Within HSE06 ΔSCF on r²SCAN+rVV10 geometries, a C atom (in a molecule with no bond to the surface; bonded to H, 2 C and Hf; one of 5 alike) of intact adsorbed HfCp(NMe2)3 on Si(100)-(2×1), with one OH and one H on each dimer, and every OH on the same side of the row (coverage 0.85 per nm²) (remark: not checked against measurements; the surface is metastable, as it has a lower form) is found to have a BE(C 1s) − BE(C 1s of C bonded to H, 2 C and Hf in gaseous HfCp(NMe2)3) of -0.22 eV.
Within GGA-PBEsol, V(O)-mediated C(O) diffusion in quartz-type germanium dioxide (path: the lowest for long-range travel along one line, charge -2) (remark: a rival form or path lies close; not checked against measurements) is found to have a pressure derivative of the migration barrier, dE_m/dP of 12.3 Å3, a biaxial strain sensitivity of the activation energy for migration, (001) plane, tension positive of -72 meV/%, a (∂E_m/∂ε)_min over orientations, uniaxial stress along [100], tension positive of -93 meV/% and a maximum strain derivative of the migration barrier over orientations, uniaxial stress along [100] (tensile strain positive) of 36 meV/%.
A pair made of a fluorine interstitial defect and magnesium incorporated on the silicon sublattice in 4H-silicon carbide (P6₃mc, hexagonal) (4H polytype, charge +1, spin 1, on the quasi-cubic site of Si, about Cs symmetry, nucleus: Si with 4 C at 1.85 to 1.89 Å, 1.85 Å from the atom with the most spin, mean of 2 alike, the higher in isotropic coupling's size of 2 such) was studied in HSE06 hybrid DFT (remark: the isotropic part lacks core polarization), where its ²⁹Si A-tensor principal component of least magnitude equals 14.0 MHz, its ²⁹Si A-tensor principal component of second-largest magnitude equals 14.5 MHz and its largest-magnitude principal value of the ²⁹Si hyperfine tensor equals 14.8 MHz.
An O atom (bonded to 3 Ga at 1.83 to 2.00 Å) in amorphous Ga2O3 (defect-free, quenched sample 8) was studied in r2SCAN meta-GGA (remark: such values missed their lab check; a learned potential made the glass), where its C_Q (e²qQ/h) of ¹⁷O equals 5.47 MHz and its EFG asymmetry parameter η equals 0.54.
An O atom (bonded to 2 In and 1 Zn; to 3 In and 1 Zn without the defect; 3.69 Å from the defect) at interstitial H (charge -1; as a hydroxyl; nearest metals Zn at 2.4 Å, Zn at 2.4 Å, Zn at 2.5 Å, In at 2.5 Å and In at 3.1 Å) in amorphous In-Zn mixed oxide with a molar In-to-Zn ratio of 5:1 was studied in HSE06 on r²SCAN geometries (remark: such values missed their lab check; a learned potential made the glass; metals trap two of the electrons, and in HSE06 such forms are almost never as stable as charge +1; includes a lasting rearrangement of the glass), where its C_Q (e²qQ/h) of ¹⁷O equals -5.53 MHz.
A C atom (bonded to 3 H and N; one of 4 alike) of intact adsorbed Hf(NEtMe)4 on clean (100) facet of the cubic polymorph of TaN (distorted structure) (adsorbate coverage of 0.65 per nm²) was studied in PBEsol ΔSCF on r²SCAN+rVV10 geometries (remark: not checked against measurements; the thin slab distorts; the surface is metastable, as it has a lower form; the slab is probably too thin, so it may be 0.4 eV off; the hole is probably overscreened in this small cell), where its core-level C 1s binding-energy shift (relative to C bonded to 3 H and N in gaseous Hf(NEtMe)4, a mean over 4 such atoms, after adding the adsorbate-free surface's work function) equals -1.22 eV.
Within r²SCAN+rVV10, the etch step (*O)3SiF + HF(g) + HF(g) → (*O)2SiF2 + *OH + HF(g) (HF breaking the Si-O back bond, with a second HF as the proton's relay) on α-cristobalite SiO₂(101) with 4.9 NH₂ per 100 Å² (1.63 nm² supercell) (remark: this method missed its lab check on barriers; a better way to the gas may need less; the surface is metastable, as it has a lower form) is found to have an overall activation energy (maximum energy rise from any state to any later state, desorption included) of 1.56 eV.
An O atom (bonded to 1 Zn at 1.93 Å, 2 Ga at 1.99 to 2.10 Å and 1 In at 2.14 Å; 2.4 Å from the defect's centre; 3.9 Å into the amorphous InGaZnO4 from the interface) at an O vacancy (charge 0; 3.9 Å into the amorphous InGaZnO4 from the interface) in a stack of amorphous Al2O3 on amorphous InGaZnO4 was studied in r²SCAN ΔSCF on HSE06 geometries (remark: atoms' shifts narrowly missed their lab check; one small model of the interface; includes a wider rearrangement of the stack), where its oxygen 1s binding energy minus its average over the interior of the amorphous InGaZnO₄ lacking the defect equals -0.21 eV.
B on C's site next to S on C's site in C (Fd-3m) (in its lowest form at each charge) was studied in DD-r²SCAN, where its (+1/0) CTL above the VBM equals 3.89 eV, its pressure coefficient of ε(+1/0) − E_V equals 4 meV/GPa and its d(E_C − E_T)/dp, +1/0 level equals 2 meV/GPa.
Within DD-PBE0 on HSE06 geometries, O on N's site next to O on N's site in h-BN (P63/mmc) (at the measured lattice, charge -1, spin 1/2, about C1 symmetry, nucleus: O with 2 B at 1.37 Å, part of the defect, 2.56 Å from the atom with the most spin) (remark: the sign means little, as η is near 1) is found to have an oxygen-17 quadrupole coupling constant (QCC) of -5.46 MHz.
interstitial O near the interface of amorphous HfO2 on amorphous In3GaZn2O8 (5.4 Å into the amorphous In3GaZn2O8 from interface 2, bonded to 2 O at charge +2, bonded to 2 In + 1 Zn at charge -2) was studied in HSE06 hybrid DFT (remark: one site in one model; a metastable level; the glass itself may hold the carrier; includes a wider rearrangement of the stack; the defect moves or rebonds away from this site; not converged with the cell's size; its depth differs with its charge; this method missed its lab check; includes rebonding), where its mass-weighted atomic displacement on charge capture or emission, ΔQ (0/-1) equals 21.8 amu^½ Å.
Within rev-vdW-DF2//r²SCAN+rVV10, the removal of one surface atom as GeBr(g) on H-terminated Ge(111) (one H per top Ge atom) with 7.2 H per nm² replaced by Br (surface unit cell of 1.25 nm²) (remark: not checked against measurements; an upper bound) is found to have an energy cost of removal at the easiest site found, with any ligands abstracted from the surface of 3.51 eV.
Within HSE06 hybrid DFT, Gd on Zn's site in ZnTe (F-43m) (remark: spin-orbit coupling matters here, and is left out; a charge may not be stable; this method missed its lab check; 4f levels left out) is found to have a (0/-1) CTL above the VBM of 2.22 eV and a (0/-1) CTL below the CBM of 0.10 eV.
ZrN (Fm-3m) (in shear on (110) along [1-10], other stresses relaxed) was studied in r2SCAN meta-GGA, where its lowest Christoffel eigenvalue ρv² over all propagation directions at 10.5% shear strain equals 85.6 GPa.
NO on clean Al(111) (non-dissociative adsorption, θ = 0.91 nm⁻²) was studied in r²SCAN+rVV10 (remark: at best metastable, as a reacted form is lower in r2SCAN+rVV10), where its adsorption-induced deformation energy of the surface equals 0.18 eV, its adsorbate distortion energy equals 2.57 eV, its ΔE_int of the deformed adsorbate and slab equals -5.65 eV, its non-local van der Waals contribution to the adsorption energy equals -0.12 eV, its ΔZPE_ads equals 0.05 eV and its highest-frequency harmonic mode of the adsorbate equals 876 cm⁻¹.
Within r²SCAN on r²SCAN+rVV10 geometries, a surface Ta atom (bonded to 5 O, and to O of the adsorbate; 1.9 Å below the adsorbate-free surface's top heavy atom) beside intact adsorbed EtOH on amorphous Ta₂O₅ surface with OH at an areal density of 4.7 nm⁻² (adsorbate coverage of 0.79 per nm²) (remark: one small patch, and a learned potential made the glass; the surface is metastable, as it has a lower form) is found to have a Bader atomic charge q(Ta) in the electronic ground state of 2.94 e and a Ta Bader charge (core-hole state, incl. hole charge) of 2.82 e.